Calculated properties

r2SCAN run on Ti2AlC (P63/mmc), V_Ti–P complex, P with 5 Ti and 7 Al neighbors, one Al leaving its site to form the antisite Al_Ti finished: d_min(P-Ti) = 2.68 Å, d_min(P-Al) = 2.93 Å, P offset from the closest perfect-lattice Al position (a vacancy) = 0.31 Å